{"compound": "In2Al4P3As3", "space_group": "P3m1, No. 156", "system": "constrained to the Ga2Al4P3As3 lattice", "method": "DFT-PBEsol", "static dielectric constant ε0": 11}
{"compound": "Cs2PbBr2ClI", "space_group": "I4mm", "method": "DFT-r2SCAN", "calculated energy gap [eV]": 2.6}
{"compound": "NaCaLaF6", "space_group": "P3, No. 143", "system": "(0001) biaxial strain, ε = -3%", "method": "DFT-HSE06", "calculated energy gap [eV]": 9.8}
{"compound": "TiSeTe", "space_group": "F-43m, No. 216", "system": "constrained to the HfSeTe lattice", "method": "TASK", "electronic density of states near the Fermi level (within about 0.4 eV) [states/eV per atom]": 0.335}
{"compound": "CaGeTe2", "space_group": "C2/m, No. 12", "method": "DD-r2SCANH", "calculated energy gap [eV]": 2.1}
{"compound": "3R-MoSSe", "system": "at a pressure of 4 GPa", "method": "HSE06+D3(BJ)", "cell volume per atom [Å³ per atom]": 17}
{"compound": "zinc-blende SiGe", "space_group": "F-43m", "system": "+0.75% uniaxial strain along [110]", "method": "GFN1-xTB (tight binding)", "min. optical phonon freq. at Γ (imag. as negative) [cm-1]": 328.1}
{"compound": "Sr2LaHfO6", "space_group": "C2/m", "method": "MACE-MPA-0 (machine-learned potential)", "heat of formation [eV per atom]": -3.2}